Calculated properties

When a free-standing (100) film of 6 cation layers cut from antipolar orthorhombic (Pbca) HfO2 (indexed on a 10.0 × 5.2 × 5.0 Å cell, with 2 HF taken up on each face per 26 Å² cell) is calculated with HSE06 on r2SCAN+rVV10 geometries (remark: not checked against measurements; sensitive to the arrangement of H), the unsigned vacuum potential jump ΔV_vac between opposite faces is 0.00 eV and the ΔIP vs. bare film (bulk VBM reference, mean of both surfaces) is 0.23 eV. We ran r2SCAN+rVV10 on a free-standing (-111) film of 5 cation layers cut from monoclinic (P21/c) ZrO2 (with 6 H2O taken up on each face per 44 Å² cell) (remark: not checked against measurements; some molecules are loosely bound and turn easily; sensitive to the arrangement of H) and found that its unsigned vacuum potential jump ΔV_vac between opposite faces is 0.01 eV and its ΔIP vs. bare film (bulk VBM reference, mean of both surfaces) is -0.86 eV.